Calculated properties

Formula	Space group	System	Functional	Remark	Result
rutile titania	-	Tc substituting for Ti (Tc_Ti), charge -2, spin 3/2, about Cs symmetry, nucleus: Tc with 6 O at 1.97 to 2.06 Å, part of the defect and with the most spin	r²SCAN on HSE06 geometries	not checked against measurements; this charge is never the stable one	quadrupole coupling eQVzz/h of ⁹⁹Tc -10.3 MHz
TiSi2(001) (Strukturbericht C54, clean surface)	-	C atom (bonded to 3 H and Si; one of 3 alike) of intact adsorbed SiMe3(NMe2), at a coverage of 0.64/nm²	RPBE ΔSCF on r²SCAN+rVV10 geometries	not checked against measurements; the thin slab distorts; the surface is metastable, as it has a lower form; a bond of the surface opens; the hole is probably overscreened in this small cell; a charge-transfer final state, so the main line may lie higher	core-level C 1s binding-energy shift (relative to C bonded to 3 H and Si in gaseous SiMe3(NMe2), after adding the adsorbate-free surface's work function) -0.55 eV
adsorbate-free β-Ga2O3(010)	-	N atom (bonded to 2 C and Si, and to Ga of the surface) of intact adsorbed SiMe3(NMe2), at a coverage of 0.73/nm²	PBEsol ΔSCF on r²SCAN+rVV10 geometries	not checked against measurements; the surface is metastable, as it has a lower form	core-level N 1s binding-energy shift (relative to N bonded to 2 C and Si in gaseous SiMe3(NMe2)) 1.81 eV
Rh	Fm-3m	randomly placed Cu atoms on Rh sites, 5.8 per 100 lattice sites	GGA-PBEsol	-	density of states at the Fermi level 1.3 states/(eV atom)
A-type lanthana	-	defect pair of Ge substituting for La and H in an interstitial position (Ge_La–H_i), charge +1, spin 1/2, about Cs symmetry, nucleus: H with 1 O at 0.98 Å and 4 La at 2.88 to 2.91 Å, part of the defect, 2.31 Å from the atom with the most spin	r²SCAN on HSE06 geometries	this charge is never the stable one	isotropic ¹H hyperfine coupling a -2.96 MHz; axial ¹H hyperfine coupling b (A∥ = a + 2b) 11.7 MHz; net spin on the atom (in its Voronoi cell) 0.099 electrons
e⁻ + TeH(hmds) → TeH⁻ + hmds (gas-phase DEA)	-	hmds: bis(trimethylsilyl)amido	B2GP-PLYP-D3(BJ)//ωB97X-D3(BJ)	not checked against measurements	thermochemical threshold energy at 0 K 0.47 eV
aqueous cleavage of the Si-N bond of the silicon-rich nitride cluster model Si(SiH3)2(NH2)-NHSiH3 by HF2⁻	-	associative attack at 1 molar etchant, with 3 more water molecules included explicitly	LC-ωPBE-D3(BJ)/SMD//B3LYP-D4	this method missed its lab check; probably overstates the barrier, as another protonated group would leave first; ωB97M-V's Si-N barriers are far below those from measured etch rates	Gibbs energy barrier at 25 °C (largest rise from the reactants or any minimum reached first) 59.2 kJ/mol; log10 of the Eyring rate per bond in s⁻¹ (25 °C, 1 mol/L of etchant) 2.4
3C-SiC	F-43m	Au on Si's site, 3C polytype, charge -2, spin 1/2, about Cs symmetry, nucleus: Si with 4 C at 1.81 to 1.90 Å, 4.99 Å from the atom with the most spin	r²SCAN on HSE06 geometries	-	net spin on the atom (in its Voronoi cell) 0.009 electrons